Calculated properties

c-N4Zr3 by r2SCAN meta-GGA => ε_s 44; vs expt.: N4Zr3 (amorphous): static permittivity = 36 (film, grown by atomic layer deposition)